DFT results

DFT (r2SCAN) run on zinc on the Si sublattice at the Σ11 (113)[11̄0] symmetric tilt grain boundary in fluorite CoSi₂, solute coverage 1.07 atoms/nm² finished: d_min(Zn-Co) = 2.46 Å, d_min(Zn-Si) = 2.51 Å, grain boundary expansion relative to the clean boundary, measured along the boundary normal = 0.02 Å